* CdI2-type MgBr2 [P-3m1]: MPB, on r²SCAN with the gap of HSE06 minimum pitch between two waveguides at 1310 nm 2581 nm
* AlHg2CuS4 [I-42m, tetragonal]: MPB, on r²SCAN with the gap of HSE06 minimum pitch between two waveguides at 1310 nm 1204 nm
* LuTlS2 [R-3m, rhombohedral]: MPB, on r²SCAN+rVV10 with the gap of HSE06 minimum pitch between two waveguides at 1310 nm 1246 nm
* T2-MgAl2C2 [P-3m1]: MPB, on r²SCAN with the gap of HSE06 minimum pitch between two waveguides at 1310 nm 1231 nm
* LaTlS2 [R-3m, rhombohedral]: MPB, on r²SCAN+rVV10 with the gap of HSE06 minimum pitch between two waveguides at 1310 nm 1352 nm
* K2GeAs2 [Ibam, orthorhombic], gap: own, wavelength: 1310, height: 262: MPB, on r²SCAN minimum pitch between two waveguides at 1310 nm 1104 nm
* In2MgCu2S5 [Cm, monoclinic]: MPB, on r²SCAN with the gap of HSE06 minimum pitch between two waveguides at 1310 nm 1350 nm
* In2ZnCu2S5 [C222_1, orthorhombic]: MPB, on r²SCAN with the gap of HSE06 minimum pitch between two waveguides at 1310 nm 1245 nm